Calculated properties

Calculations on the etch step (*Si)2(*SiH)SnF + HF(g) + H2O(g) → (*Si)2SnF2 + *SiH2 + H2O(g) (HF breaking the Sn-Si dimer bond, with H2O as the proton's relay; Sn in place of the reacting Si atom) on silicon (100) surface in the 2×1 reconstruction with one hydrogen atom at each end of every dimer (in-plane cell area of 1.18 nm²) with r2SCAN+rVV10 yield a lower bound on the magnitude of the TS imaginary frequency of 294 cm⁻¹.

With r2SCAN+rVV10, we obtain for the etch step (*NH)(*O)2SiF + HF(g) + HF(g) → (*NH)(*O)SiF2 + *OH + HF(g) (HF breaking the Si-O back bond, with a second HF as the proton's relay; NH in place of one of the site's O neighbours) on α-cristobalite SiO$_{2}$(101) surface with 4.9 single silanols/nm² (in-plane cell area of 1.63 nm²) (remark: so low a frequency is only rough) a lower bound on the magnitude of the TS imaginary frequency of 137 cm⁻¹.